According to r²SCAN with semicore states, a Ga atom (bonded to 4 O at 1.81 to 1.97 Å) in amorphous InGaZnO4 of low density (4.75 g/cm³) (defect-free, quenched sample 7) (remark: such values missed their lab check; a learned potential made the glass) has a quadrupole interaction constant C_Q of the ⁷¹Ga nucleus of 52.7 MHz.